First-principles data

missing indium atom near the interface of In0.5Ga0.5As coherently grown on InP(001), d = 6.7 Å from interface 1 into InP, NN: 4 P by HSE06 (remark: one site in one model; one charge is only metastable; the defect moves or rebonds away from this site; this method missed its lab check; includes rebonding) => vertical trap level above E_V of In0.5Ga0.5As, charge state +2 → +1 0.34 eV, ionic relaxation energy in charge state +1 after a vertical transition from charge state +2 0.83 eV, offset ΔQ of the potential energy minima in the configuration coordinate diagram, +2/+1 25.1 amu^½ Å